DFT results

AlB3PSb2As (Pm) / DFT (PBEsol) / mean atomic volume 17 Å3/atom
TiPt2Al, (110) film, about 8 Å thick / DFT (PBEsol) / work function Φ 4.6 eV
Ti6Bi2As (P31m), neutral arsenic-on-bismuth antisite defect (AsBi), 27-atom supercell, referenced to the pure elements / WC (remark: doubtful: it includes the strain energy of another functional's geometry) / defect formation energy -1.6 eV
Sc4NS (C2/m), (010) surface plane, film thickness 6.7 Å / BEEF-vdW / DOS within ~0.2 eV of EF 1.058 states/eV per atom
ZrPt3Al2 (P6_3/mmc), zinc on the aluminum site (ZnAl), sublattice concentration 1/12 / r²SCAN+rVV10 / DOS within ~0.4 eV of EF 0.358 states/eV per atom
Ta3Au2 (I4/mmm), (001) surface plane, film thickness 15.2 Å / r²SCAN+SOC / work function Φ 5.0 eV
Ca2MgAsSb (Cmc21), Na substituting for Ca (9-fold site), 1 in 12 / hybrid DFT (HSE06) / computed width of the largest electronic gap close to EF 1.604 eV / computed HOMO-LUMO energy gap ΔEHL 0.000 eV
In6AlAs2Sb5 (Cm), neutral indium vacancy (VIn) (site 4 of 6), periodic cell with 42 atoms / r²SCAN+D4 (remark: doubtful: the moment doesn't fit the electron count, so bands are partly filled on this k-mesh) / computed HOMO-LUMO energy gap ΔEHL 0.000 eV
RhGe4 (P3_121), (10-10) surface plane, film thickness 14.3 Å / DFT (PBEsol) / DOS within ~0.2 eV of EF 0.348 states/eV per atom
HfTiIr4Zn2 (I-4m2) / DFT (PBEsol) / DOS within ~0.4 eV of EF 0.369 states/eV per atom
PdNiCuIn2 (P3m1), (11-20) surface, 4.3 Å film / DFT (PBEsol) (remark: doubtful) / DOS within ~0.2 eV of EF 0.637 states/eV per atom
Ba2Ir2S3O (Pm) / DFT (PBEsol) / mean atomic volume 22 Å3/atom
Ta2CuAl5 (P4/mmm), neutral copper-on-tantalum antisite defect (CuTa) (next to 8 Al and 4 Cu), 32-atom supercell, referenced to the pure elements / r²SCAN+SOC (remark: doubtful: it includes the strain energy of another functional's geometry) / defect formation energy 0.5 eV
Sc5Co4Ga (P4/mmm), (101) surface plane, film thickness 9.2 Å / rev-vdW-DF2 / total magnetic moment per atom 0.1 μB per atom
Heusler ScPd2Sn (Fm-3m), Ta substituting for Sc, 1 in 8 / DFT (LDA) / DOS within ~0.4 eV of EF 0.465 states/eV per atom
Rh3AuZn4 (Pmmm) / r²SCAN+rVV10 / DOS within ~0.4 eV of EF 0.315 states/eV per atom
KGeTe3 (P-1) / DFT (LDA) / mean atomic volume 33 Å3/atom
LiTaIrAl (F-43m), (110) surface plane, film thickness 6.5 Å / DFT (r2SCAN) / average distance from each atom to its closest neighbor 2.573 Å / slab thickness d between the centres of the outermost atoms 6.660 Å / shortest interatomic distance d_min 2.481 Å
ZrS3, Cl substituting for S (3-fold site) in a sheet, 8.33% Cl / DFT (r2SCAN) / vertical height h between the lowest and highest atoms 5.973 Å / average nearest-neighbor distance at the doped site 2.596 Å / relative change in area per atom -1.651 %
TaHf2S4TeSe (Cm) / r²SCAN+D3(BJ) / DOS within ~0.4 eV of EF 0.446 states/eV per atom / enthalpy of mixing ΔH_mix from the Cm end members TaHf2S4Se2 and TaHf2S4Te2 -1.809 meV per atom
Ti5ZnAl4 (P4/mmm), neutral titanium vacancy (VTi) (site 1 of 3), 40-atom supercell, referenced to the pure elements / MACE-MPA-0 (machine-learned potential) / defect formation energy 1.9 eV
Rb2TeO2F4, (110) thin film, ~10 Å slab cut parallel to {10-10} of the hexagonal parent structure, with K occupying the outermost Rb sites / TASK / ionisation energy 6.3 eV
Ga2Al2PSb3 (Cm), (010) surface plane, film thickness 6.3 Å / DFT (r2SCAN) / ionisation energy 5.1 eV
Mo4P3As5 (Cm), Ge substituting for As (site 3 of 5), 1 in 15 / v2-sregTM / DOS within ~0.4 eV of EF 0.336 states/eV per atom